First-principles data

At the r2SCAN+rVV10 level, CoSi(110) on cubic ZnS(110) shows a shortest film–substrate distance of 2.15 angstrom and an interface dipole potential step ΔV of 0.44 eV.
At the HSE06 + SOC level, the Cd0.125Mg0.875Se0.875Te0.125/GaSb interface on a (110) GaSb substrate shows a hole barrier from Cd0.125Mg0.875Se0.875Te0.125 into GaSb of -2.041 eV, a computed band gap of Cd0.125Mg0.875Se0.875Te0.125 of 2.674 eV and a computed band gap of GaSb of 0.593 eV.